According to PBEsol ΔSCF on r2SCAN geometries, As_O in monoclinic Ga2O3 (charge -1, on the O site with 3 Ga at 1.84 to 1.94 Å, atom: O with 4 Ga at 1.83 to 2.18 Å, 3.0 Å from the defect) (remark: such values missed their lab check) has an O 1s binding energy shift with respect to the corresponding site in the pristine bulk of -0.77 eV and an O 1s XPS chemical shift vs. the mean of all oxygen sites in the defect-free crystal of -0.66 eV. According to LAK ΔSCF on r2SCAN geometries, an O atom (of a hydroxyl; neighbours In at 2.08 Å (which has 6 O), In at 2.16 Å (5 O); H at 0.981 Å; 0.98 Å from the defect) at interstitial H (charge -1; as a hydroxyl; nearest metals Ga at 2.4 Å, Ga at 2.4 Å, In at 2.6 Å, In at 2.7 Å and In at 2.9 Å) in amorphous InGaZnO4 quenched at 3 K/ps (remark: a learned potential made the glass; metals trap two of the electrons, and in HSE06 such forms are almost never as stable as charge +1; without the cell's charged background, about 0.2 eV higher per unit of positive charge) has an O 1s BE shift vs. mean O BE of the defect-free film of 1.00 eV. At the HSE06 ΔSCF level, an O atom (bonded to 2 Si at 1.62 to 1.65 Å with an angle of 131°; 3.1 Å from the defect's centre; 1.5 Å into the amorphous SiO2 from the interface) at a Si dangling bond (backed by three Si, a centre of the Pb family) (charge 0; spin moment 1 μB; 0.9 Å into the Si from the interface) in a stack of (001)Si/SiO2 structure at 1.5% equibiaxial compressive strain (remark: atoms' shifts narrowly missed their lab check; one small model of the interface; the mean of any spin-split line) shows an O 1s chemical shift from the average binding energy in the bulk-like region of the amorphous SiO2 in the absence of the defect of -0.84 eV. At the PBEsol ΔSCF on r2SCAN geometries level, an O atom (bonded to 3 Al at 1.77 to 1.92 Å; 2.7 Å from the defect's centre; 3.8 Å into the amorphous Al2O3 from the electrode's outer plane) at H on O's site (1.8 Å into the amorphous Al2O3 from the electrode's outer plane) in a stack of amorphous Al2O3 between TiN(001) electrodes with 5.2 more O per nm² (remark: atoms' shifts narrowly missed their lab check; one small model of the interface; the stack has a lower, rebuilt form; the shift's zero is unsure by a few tenths of an eV) shows an O 1s core-level shift (CLS) referenced to the average binding energy 3 to 5.5 Å from the metal in amorphous Al2O3 with the defect absent of 0.37 eV, an O 1s binding-energy shift excluding final-state screening, referenced to the average 3 to 5.5 Å from the metal in amorphous Al2O3 without the defect of 0.39 eV and an O 1s ΔBE, final-state part (ref. mean line 3–5.5 Å from the metal in defect-free a-Al2O3) of -0.02 eV. According to r2SCAN ΔSCF on r2SCAN+rVV10 geometries, an O atom (in C6H17N2OZr; bonded to H and Zr; accepting an H bond from O) of the adsorbed product of the step O-Zr(NEtMe)3* + H2O → O-Zr(NEtMe)2(OH)* + HNEtMe (earlier: Zr(NEtMe)4 binds at O-H and loses NEtMe as HNEtMe) on (101) surface of α-cristobalite SiO2 with a single-silanol density of 4.9 nm⁻² (at a coverage of 0.61/nm²) (remark: not checked against measurements; the product may have lower forms) has an O 1s core-level shift with respect to O bound to 2 H atoms in gaseous H2O of -2.92 eV, an O 1s initial-state shift vs. O bound to 2 H in H2O(g) of -0.15 eV and an O 1s core-level shift minus its initial-state part, relative to O bonded to 2 H in gas-phase H2O of -2.77 eV. At the HSE06 ΔSCF level, an O atom (bonded to 2 Si at 1.60 Å with an angle of 164°; 5.5 Å from the defect's centre; 3.6 Å into the amorphous SiO2 from the interface) at interstitial H (charge +1; 4.8 Å into the amorphous SiO2 from the interface) in a stack of Si0.5Ge0.5(001)/SiO2 heterostructure with the Si0.5Ge0.5 epitaxially strained to Si (remark: atoms' shifts narrowly missed their lab check; one small model of the interface; the alloy is an ordered stand-in) shows an O 1s chemical shift from the average binding energy in the bulk-like region of the amorphous SiO2 in the absence of the defect of 0.52 eV. According to HSE06 ΔSCF on r2SCAN geometries, an O atom (of a hydroxyl; neighbours In at 2.24 Å (which has 5 O), In at 2.29 Å (6 O), In at 2.31 Å (5 O); H at 0.986 Å; 0.99 Å from the defect) at an O vacancy holding two H (charge +2; as one H on metal and a hydroxyl; the missing O was bonded to 1 In, 1 Ga and 1 Zn; nearest metals Ga at 1.8 Å, Zn at 2.1 Å, In at 2.1 Å, Ga at 3.0 Å and Zn at 3.6 Å) in a-In–Ga–Zn–O with cation ratio In:Ga:Zn = 2:1:1 (remark: a learned potential made the glass; includes a lasting rearrangement of the glass; without the cell's charged background, about 0.2 eV higher per unit of positive charge) has an O 1s BE shift vs. mean O BE of the defect-free film of 1.20 eV. According to r2SCAN ΔSCF on HSE06 geometries, an O atom (bonded to 1 Si at 1.63 Å and 2 Hf at 2.20 to 2.26 Å; 2.9 Å from the defect's centre; 0.4 Å into the amorphous SiO2 from the SiO2/HfO2 interface nearest the channel's lower face) at interstitial O (charge -2; 0.8 Å into the amorphous HfO2 from the SiO2/HfO2 interface nearest the channel's lower face) in a stack of film of HfO2 on SiO2-covered Si(110) (remark: atoms' shifts narrowly missed their lab check; one small model of the interface; includes a wider rearrangement of the stack) has an O 1s chemical shift relative to the same atom in the absence of the defect of -0.96 eV. According to LAK ΔSCF on r2SCAN geometries, an O atom (neighbours Ga at 1.86 Å (which has 4 O), Ga at 1.92 Å (4 O), Ga at 1.95 Å (5 O)) in In-Ga-O in the amorphous phase (In:Ga at. ratio 2:1) (pristine structure from quench run 1) (remark: not checked against measurements; a learned potential made the glass) has an O 1s BE shift vs. mean O BE of the defect-free film of 0.91 eV. At the r2SCAN ΔSCF on r2SCAN+rVV10 geometries level, an O atom (bonded to Mo, and to Hf of the surface) of intact adsorbed MoO2Cl2 on bare (-111) surface of monoclinic HfO2 (at a coverage of 0.76/nm²) (remark: not checked against measurements) shows an O 1s core-electron binding energy shift (ΔCEBE) relative to O bound to Mo in an isolated MoO2Cl2 molecule of -2.35 eV, an O 1s binding-energy shift excluding final-state relaxation, relative to O bound to Mo in gaseous MoO2Cl2 of -0.87 eV and a final-state component ΔE_final of the O 1s shift from O bonded to Mo in MoO2Cl2 gas of -1.48 eV. At the PBEsol ΔSCF on r2SCAN geometries level, V_O-Si_Al in sapphire (Al2O3) (charge -1, atom: O with 1 Si at 1.84 Å and 3 Al at 1.86 to 2.14 Å, 1.8 Å from the defect) (remark: such values missed their lab check) shows an O 1s binding energy shift with respect to the pristine bulk of -0.05 eV. At the PBEsol ΔSCF on r2SCAN+rVV10 geometries level, an O atom (in ClMoO2; bonded to Mo, and to Si of the surface) of reacted MoO2Cl2 (split into ClMoO2 (on Ge and Si) and Cl (on Si)) on buckled-dimer Si0.5Ge0.5(100)p(2×2) surface without adsorbates (at a coverage of 0.82/nm²) (remark: not checked against measurements; one random arrangement of the alloy; other products may be lower; less sure, as electrons probably drifted into a level that the hole pulls down) shows an O 1s core-electron binding energy shift (ΔCEBE) relative to O bound to Mo in an isolated MoO2Cl2 molecule of -2.48 eV. At the LAK ΔSCF on r2SCAN geometries level, an O atom (neighbours Zn at 1.97 Å (which has 4 O), In at 2.06 Å (4 O), In at 2.08 Å (5 O); 2.55 Å from the defect) at interstitial H (charge -1; as H on metal; nearest metals Ga at 1.5 Å, Zn at 2.5 Å, In at 2.5 Å, Ga at 3.0 Å and Zn at 3.4 Å) in a-In–Ga–Zn–O with cation ratio In:Ga:Zn = 1:3:2 (remark: not checked against measurements; a learned potential made the glass; usually not the lowest form at this charge; without the cell's charged background, about 0.2 eV higher per unit of positive charge) shows an O 1s BE shift vs. mean O BE of the defect-free film of -0.98 eV. According to HSE06 ΔSCF, an O atom (bonded to 2 Si at 1.61 to 1.64 Å with an angle of 139°; 3.5 Å from the defect's centre; 0.8 Å into the amorphous SiO2 from the Si0.75Ge0.25/SiO2 interface at the channel's lower face) at a Si dangling bond (backed by two Ge and one Si) (charge 0; spin moment 1 μB; 0.6 Å into the Si0.75Ge0.25 from the Si0.75Ge0.25/SiO2 interface at the channel's lower face) in a stack of HfO2/SiO2 bilayer on (001)-oriented Si0.75Ge0.25 epitaxially strained to the Si lattice (remark: atoms' shifts narrowly missed their lab check; one small model of the interface; the alloy is an ordered stand-in; the mean of any spin-split line) has an E_B(O 1s) − mean E_B(O 1s, interior of defect-free a-SiO2 on the upper channel face) of -0.78 eV. According to HSE06 ΔSCF, an O atom (bonded to 1 H at 0.97 Å and 2 Hf at 2.06 to 2.17 Å; bonded to the added H; 0.5 Å into the monoclinic HfO2 from the interface) at an O vacancy with added 2 H (charge +4; 0.9 Å into the amorphous SiO2 from the interface) in a stack of amorphous SiO2 with a monoclinic HfO2(001) overlayer (remark: atoms' shifts narrowly missed their lab check; one small model of the interface; includes a wider rearrangement of the stack; atoms move off their sites; the passivant doesn't stay bonded at the defect; the defect has rebonded away from its first site) has an O 1s chemical shift relative to the same atom in the absence of the defect of 1.99 eV. According to r2SCAN ΔSCF, an O atom (neighbours Ga at 1.82 Å (which has 4 O), Ga at 1.87 Å (3 O), Zn at 2.04 Å (5 O); 3.13 Å from the defect) at an O vacancy (charge 0; the missing O was bonded to 1 Ga and 2 Zn; nearest metals Ga at 1.6 Å, Zn at 1.7 Å, Zn at 1.8 Å, In at 3.0 Å and Ga at 3.4 Å) in a-In–Ga–Zn–O with cation ratio In:Ga:Zn = 5:1:3 (remark: not checked against measurements; a learned potential made the glass) has an O 1s BE shift vs. mean O BE of the defect-free film of 0.07 eV. At the HSE06 ΔSCF level, an O atom (bonded to 1 Si at 1.70 Å, 1 Zr at 2.06 Å and 1 Hf at 2.20 Å; 2.2 Å from the defect's centre; 0.1 Å into the amorphous SiO2 from the interface) at an O vacancy (charge -2; 0.3 Å into the orthorhombic Hf0.5Zr0.5O2 from the interface) in a stack of (100)-oriented orthorhombic Hf0.5Zr0.5O2 on amorphous SiO2 (remark: atoms' shifts narrowly missed their lab check; one small model of the interface; the alloy is an ordered stand-in) shows an O 1s chemical shift relative to the same atom in the absence of the defect of -1.36 eV. According to PBEsol ΔSCF on r2SCAN+rVV10 geometries, an O atom (in Cl2HHfO; bonded to H and Hf, and to Zr of the surface) of the adsorbed product of the step O-HfCl3* + H2O → O-HfCl2(OH)* + HCl (earlier: HfCl4 binds at O-H and loses Cl as HCl) on hydroxylated (-111) surface of monoclinic ZrO2 with 4.5 bridging OH groups per nm² (at a coverage of 0.75/nm²) (remark: not checked against measurements; the product may have lower forms) has an O 1s core-level shift with respect to O bound to 2 H atoms in gaseous H2O of -3.90 eV. At the HSE06 ΔSCF on r2SCAN geometries level, an O atom (neighbours Ga at 1.94 Å (which has 6 O), Ga at 1.97 Å (5 O), In at 2.06 Å (5 O); 2.81 Å from the defect) at an O vacancy (charge 0; the missing O was bonded to 2 In and 1 Ga; nearest metals In at 2.2 Å, In at 2.3 Å, Ga at 2.9 Å, In at 3.0 Å and Zn at 3.4 Å) in a-In–Ga–Zn–O with cation ratio In:Ga:Zn = 2:3:1 (remark: not checked against measurements; a learned potential made the glass; it may ionize in a larger cell) shows an O 1s BE shift vs. mean O BE of the defect-free film of -0.58 eV. At the r2SCAN ΔSCF level, an O atom (of a hydroxyl; neighbours Zn at 1.90 Å (which has 4 O), In at 2.34 Å (4 O); H at 0.971 Å; 0.97 Å from the defect) at interstitial H (charge -1; as a hydroxyl; nearest metals Zn at 2.3 Å, Zn at 2.4 Å, In at 2.7 Å, In at 2.7 Å and In at 3.1 Å) in a-In–Ga–Zn–O with cation ratio In:Ga:Zn = 5:1:6 (remark: a learned potential made the glass; metals trap two of the electrons, and in HSE06 such forms are almost never as stable as charge +1; includes a lasting rearrangement of the glass; without the cell's charged background, about 0.2 eV higher per unit of positive charge) shows an O 1s BE shift vs. mean O BE of the defect-free film of 0.62 eV. According to HSE06 ΔSCF on r2SCAN+rVV10 geometries, an O atom (in CH3O3S; bonded to S; accepting an H bond from O) of the adsorbed product of the step OH* + MeSO3H → O3SMe* + H2O on hydroxylated hexagonal La2O3(0001) with a surface OH concentration of 10.0 × 10¹⁴ cm⁻² (at a coverage of 0.83/nm²) (remark: not checked against measurements; one of several forms of this termination; the surface is metastable, as it has a lower form; the product may have lower forms; a little less sure, as it converged slowly) has a shift in oxygen 1s binding energy from that of oxygen bonded to sulfur in methanesulfonic acid vapor of -2.29 eV. At the HSE06 ΔSCF on r2SCAN geometries level, the O atom (of those within 4 Å) whose 1s level changes most at an O vacancy holding two H (charge 0) in a-In–Ga–Zn–O with cation ratio In:Ga:Zn = 2:1:2 (remark: not checked against measurements; a learned potential made the glass; some sites include a lasting rearrangement of the glass) shows an avg. ΔBE(O 1s) (4 sites, vs. mean O BE of the defect-free film) of 0.00 eV, a minimum ΔE_B(O 1s) over 4 sites, referenced to the mean for O in the defect-free film of -0.79 eV, an O 1s chemical shift with respect to the average O 1s binding energy in the defect-free film, highest of 4 sites of 0.75 eV and a dispersion (1 s.d.) of oxygen 1s core-level shifts among 4 sites of 0.64 eV. According to LAK ΔSCF on r2SCAN geometries, an O atom (of a hydroxyl; neighbours Zn at 2.14 Å (which has 5 O), In at 2.18 Å (6 O), In at 2.37 Å (6 O); H at 0.967 Å; 0.97 Å from the defect) at interstitial H (charge +1; as a hydroxyl; nearest metals Zn at 2.5 Å, Zn at 2.6 Å, In at 2.7 Å, In at 2.8 Å and Ga at 2.9 Å) in a-In–Ga–Zn–O with cation ratio In:Ga:Zn = 1:1:2 (remark: a learned potential made the glass; includes a lasting rearrangement of the glass; without the cell's charged background, about 0.2 eV higher per unit of positive charge) has an O 1s BE shift vs. mean O BE of the defect-free film of 1.67 eV. At the PBEsol ΔSCF on r2SCAN+rVV10 geometries level, an O atom (bonded to H and C, and to 2 Mo of the surface) of intact adsorbed iPrOH on bare Mo(110) (coverage 0.89 per nm²) (remark: not checked against measurements) shows a core-level O 1s binding-energy shift (relative to O bonded to H and C in gaseous iPrOH, after adding the adsorbate-free surface's work function) of -0.08 eV.